Computed values

When BaSiP2 in I-42d, no. 122 is calculated with r²SCAN+rVV10, the volume is 24.4 Å³ per atom.
We ran r²SCAN on Pt2RhCr in P3121, no. 152 and found that its volume is 14.3 Å³ per atom.